Computed values

| Compound | Space group | System | Functional | Remark | Result |
|---|---|---|---|---|---|
| wurtzite AlN | P63mc | B on Al's site, charge +1, spin 1/2, about Cs symmetry, nucleus: Al with 4 N at 1.88 to 1.90 Å, 4.62 Å from the atom with the most spin, mean of 2 alike | DD-PBE0 on HSE06 geometries | the isotropic part lacks core polarization | ²⁷Al isotropic hyperfine coupling constant 3.63 MHz; axial part b of the aluminum-27 hyperfine interaction (A∥ = A_iso + 2b) 1.12 MHz |
| amorphous InGaZnO4 | - | Ga atom (bonded to 4 O; 2.42 Å from the defect) at interstitial H (charge -1; as a hydroxyl; nearest metals Ga at 2.4 Å, In at 2.6 Å, Ga at 2.7 Å, Zn at 2.8 Å and In at 3.3 Å) | r2SCAN meta-GGA | not checked against measurements; a learned potential made the glass; it may ionize in a larger cell; metals trap two of the electrons, and in HSE06 such forms are almost never as stable as charge +1; without the cell's charged background, about 0.2 eV higher per unit of positive charge; with the core hole its sign may differ | Ga 1s binding energy shift without final-state effects, relative to the Ga average in the defect-free film 0.37 eV; ΔEB(Ga 1s, initial state) with respect to the same site in the defect-free cell 0.40 eV |
| EtOH adsorbed on aminated monoclinic HfO2(001), with 3.8 bridging NH2 and 3.8 bridging OH per nm² | - | 0.95 intact molecules per nm² | rev-vdW-DF2//r²SCAN+rVV10 | not checked against measurements; the surface is metastable, as it has a lower form | adsorption energy, negative when adsorption is favourable -0.93 eV |
| isolated neutral Pd–Ba atom pair | - | unrestricted formalism, lowest electronic state obtained | scalar-relativistic r²SCAN | - | ⟨S²⟩ value at R = 0.35 Å 0.00; ⟨S²⟩ value at R = 0.4 Å 0.00; ⟨S²⟩ value at R = 0.45 Å 0.00; ⟨S²⟩ value at R = 0.5 Å 2.00; ⟨S²⟩ value at R = 0.6 Å 3.01; ⟨S²⟩ value at R = 0.7 Å 2.01 |
| TaNiB | Cmcm | at the r2SCAN equilibrium geometry, lattice constants ordered c < a < b | HSE06 + Boltzmann transport with a constant mean free path | not checked against measurements | orbital contribution to the transverse MR ratio (3-axis avg., B·λ = 100 T·nm) 1.6 %; orbital contribution to the transverse MR ratio (3-axis avg., B·λ = 1000 T·nm) 53 %; orbital magnetoresistance with field parallel to current (average of three axes, B times mean free path = 100 T nm) 0.67 %; orbital magnetoresistance with field parallel to current (average of three axes, B times mean free path = 1000 T nm) 15 % |
| amorphous Ga2O3 | - | Ga atom (neighbours O at 1.82, 1.84, 1.89 and 1.91 Å; nearest metal Ga at 2.82 Å; 5.13 Å from the defect) at an O vacancy holding one H (charge 0; as H on metal; the missing O was bonded to 3 Ga; nearest metals Ga at 1.9 Å, Ga at 2.0 Å, Ga at 2.4 Å, Ga at 3.4 Å and Ga at 3.6 Å) | LAK on r²SCAN geometries | a learned potential made the glass; it may ionize in a larger cell; this form is never the stable one in HSE06 | integrated s spin density within the atom's PAW sphere 0.006 electrons; atomic p spin population (PAW sphere) 0.001 electrons; d spin density integrated over the atom's PAW sphere 0.000 electrons |
| a-Ta2O5 with an OH site density of 4.7 sites/nm² | - | reaction [C4H9O3P]H* + Ru(EtCp)2 → [C4H9O3P]Ru(EtCp)* + EtCpH (Ru(EtCp)2 = bis(ethylcyclopentadienyl)ruthenium) at a full inhibitor layer of butylphosphonic acid (bound by BuPO3H2 + OH* → PC4H10O3* + H2O; 4.7 per nm²), less one molecule per cell,, cell footprint 1.27 nm² | HSE06-D3(BJ)//r²SCAN+rVV10 | not checked against measurements; from a constrained structure, not a true saddle; one patch of a glass that a learned potential made; the reference layer relaxed to a lower form; the slab has a lower form | apparent activation energy relative to the separated reactants 0.50 eV; Ea from the adsorbed state 1.28 eV |
| bare Mo(110) | - | MoOCl4 adsorbed on a full inhibitor layer of butylphosphonic acid (bound by BuPO3H2 → PC4H10O3* + ½ H2; 5.9 per nm²), 1.54 nm² cell | transition-state theory on rev-vdW-DF2//r²SCAN+rVV10 | not checked against measurements; each molecule is taken to wait as the bound ion; the adsorbed precursor is ionized, so this holds only at about one per cell; with estimated vibrations | activation energy for molecular desorption from the Arrhenius equation at 400 °C 1.48 eV; log10 of the molecular desorption rate constant in s⁻¹ at 250 °C 2.3; log10 of the molecular desorption rate constant in s⁻¹ at 400 °C 5.5; log10 of the molecular desorption rate constant in s⁻¹ at 550 °C 7.5 |
| gaseous WF5(NHtBu) | - | - | PBE0-D3(BJ) | - | μ 5.24 D; ε_HOMO -8.51 eV; calculated energy difference between the LUMO and the HOMO 4.76 eV; ZPE correction to the electronic energy 395.1 kJ mol⁻¹; standard molar entropy at 298 K 494 J/(mol K); harmonic IR peak position of the most intense band 676 cm^-1 |
| otherwise clean Si(001)-2×1, with one Ge atom just under the site | - | reaction SiH2* → SiH* + H* (decomposition of an adsorbed fragment; the group's H moves to a surface Si atom that is two bonds from its site) bridging the two atoms of one dimer (Si and Si), 2.36 nm² cell | RPBE//r²SCAN+rVV10 | r2SCAN+rVV10 missed its lab check on barriers; the path was followed in a higher electronic state | activation barrier 1.01 eV; reverse barrier 0.82 eV |
| Cl adatom on free-standing monolayer GeS (puckered) | - | - | r²SCAN+rVV10+SOC | such values missed their lab check | (-/+) transition level above the valence band 0.76 eV; (-/+) transition level below the conduction band 1.19 eV; vacuum-aligned ε(+1/-1) -4.57 eV |
| triply charged cation [Ce(C2H4O2)(OH)(H2O)7]³⁺ in water | - | capped square antiprismatic, singlet, ligand bound by 1 carboxyl O, protonated at carboxyl O; ligand, in any protonation state: acetate | B3LYP-D4/C-PCM with no outer waters | - | highest ν_harm 3828 cm^-1 |
| reaction Mo(N(CH3)2)3(NH2)* → Mo(N(CH3)2)2(NH2)* + N(CH3)2* on Mo/N-terminated β-Mo2N(001) | - | - | optB88-vdW//rev-vdW-DF2 | the same calculation in rev-vdW-DF2 missed its lab check; the barrier may be too low, as DFT didn't follow the whole path | activation energy (Ea) relative to the adsorbed reactant state 0.68 eV |
| ScSi (scandium monosilicide) | Cmcm | Va(Sc) center | RPBE + dilute-defect thermodynamics | the same calculation in r2SCAN missed its lab check on diffusion in compounds | apparent defect formation energy at 300 °C, stoichiometric composition 1.94 eV; effective formation energy at 300 °C with 0.2 at.% excess Sc 3.88 eV; effective formation energy at 300 °C with 0.2 at.% excess Si 0.62 eV |
| La2NiGa10 | I4/mmm | cell and coordinates from the r²SCAN meta-GGA | HSE06 hybrid DFT | - | average carrier speed at the Fermi level 7.80 ×10⁵ m/s |
| VOCl3 + SiH3 → VOCl2 + SiH3Cl (abstraction, gas phase) | - | - | ωB97M-V//ωB97X-D3(BJ) | this method missed its lab check on transition metals' reaction enthalpies | reaction enthalpy ΔHr (298 K) -173.6 kJ mol⁻¹; Gibbs free energy of reaction at 100 °C and 1 bar -180.4 kJ mol⁻¹; Gibbs free energy of reaction at 200 °C and 1 bar -181.7 kJ mol⁻¹; Gibbs free energy of reaction at 300 °C and 1 bar -182.8 kJ mol⁻¹; Gibbs free energy of reaction at 400 °C and 1 bar -183.9 kJ mol⁻¹ |
| polar orthorhombic (Pca21) Hf0.5Zr0.5O2 with Sc on 6.25% of the cation sites and compensating vacancies on 1.56% of the O sites | - | (001)-oriented film at -3% epitaxial strain, biaxial, one Hf15Zr15Sc2O63 special quasirandom structure, uniform switching through the t-phase | r²SCAN+rVV10 | - | mean displacement of the anion sublattice relative to the cation sublattice 0.582 Å; path-averaged dynamical charge of the anion -2.07 e |
| an extra Ge atom in hydrogenated amorphous silicon nitride (SiN:H) with 20% H | - | mean over cells' lowest sites | r2SCAN meta-GGA | not checked against measurements; the glass is a bond-switching model; the guest binds to a flaw of the glass in some cells | (0/2+) transition level above the valence band 1.22 eV |
| elementary step C2* → 2C* on silicon-terminated NiSi2(111) | - | - | rev-vdW-DF2 | not checked against measurements | ΔrE for separately adsorbed species 1.83 eV |
| tetragonal (P42/nmc) Hf0.5Zr0.5O2 with La on 12.5% of the cation sites and compensating vacancies on 3.12% of the O sites | - | stress-free, one quasi-random Hf14Zr14La4O62 cell | HSE06 on r²SCAN+rVV10 geometries | the same calculation in r2SCAN+rVV10 missed its lab check; the tetragonal cell is distorted, and is tetragonal only on average | energy difference from the polar Pca2_1 phase, E − E(Pca2_1) -27.5 meV per formula unit |
| wurtzite GaN with Be on 25% of the cation sites and Si on 25% of the cation sites | - | stress-free, one quasi-random Ga24Be12Si12N48 cell, single domain | r²SCAN+rVV10 | not checked against measurements | C11 387 GPa; C12 122 GPa; C13 97 GPa; C33 428 GPa; C44 116 GPa |
| added hydrogen atom in amorphous Pd78Cu6Si16 | - | in one cell, at the highest saddle of the easiest endless path, with nearby atoms Cu 1.67, Pd 1.70, Pd 1.76 Å away | r2SCAN meta-GGA | a learned potential made the glass | H Bader charge -0.10 e; rough estimate of the partial volume of hydrogen 3.9 Å3; Δr_max over all host atoms (found for Pd) 0.23 Å |
| amorphous In-Zn oxide (In:Zn = 1:1) | - | Zn atom (bonded to 4 O; 3.55 Å from the defect) at interstitial H (charge -1; as a hydroxyl; nearest metals Zn at 2.4 Å, Zn at 2.5 Å, In at 2.5 Å, In at 2.6 Å and In at 2.7 Å) | HSE06 on r²SCAN geometries | such values missed their lab check; a learned potential made the glass; it may ionize in a larger cell; metals trap two of the electrons, and in HSE06 such forms are almost never as stable as charge +1; includes a lasting rearrangement of the glass | ⁶⁷Zn quadrupolar coupling constant C_Q 25.5 MHz |
| clean (110) surface of RuAl | - | Ru atom (bonded to 10 C) of intact adsorbed RuCp2, 1.00 nm⁻² coverage | PBEsol ΔSCF on r²SCAN+rVV10 geometries | its lab check passed, but had no case like this; at best metastable, as a reacted form is lower; a charge-transfer final state, so the main line may lie higher; less sure for a transition metal in a compound | Ru 3d5/2 CLS relative to the substrate component 1.65 eV |